Computed values

Br6 Cs2 Mn1 Pb1 (P3̄m1) by DFT (LDA) (remark: doubtful: it includes the strain energy of another functional's geometry) → formation enthalpy -1.39 eV per atom
Ni1 Pd2 Ru5 (I4/mmm) by r2SCAN+rVV10 → formation enthalpy 0.23 eV per atom
Ge2 Mo2 Ta1 Ti1 (P4mm) by DFT-HSE06 → formation enthalpy -0.32 eV per atom
LaAgMgCd4 (P4/mmm) by PET-OMAD-S (machine-learned potential) → formation enthalpy -0.13 eV per atom